{"compound": "LiZrBi", "space_group": "P4/nmm, tetragonal", "method": "r2SCAN", "elastic tensor component C33 [GPa]": 69.29, "elastic tensor component C44 [GPa]": 6.68, "VRH Poisson's ratio": 0.348, "vL (polycrystal) [km s⁻¹]": 2.756, "polycrystalline shear wave velocity [km s⁻¹]": 1.330, "elastic Debye temperature θD [K]": 152.2}
{"compound": "YPt5Te", "space_group": "P4/mmm", "method": "PBEsol", "elastic tensor component C33 [GPa]": 217.0, "elastic tensor component C44 [GPa]": 39.32, "VRH Poisson's ratio": 0.382, "vL (polycrystal) [km s⁻¹]": 3.856, "polycrystalline shear wave velocity [km s⁻¹]": 1.686, "elastic Debye temperature θD [K]": 216.2}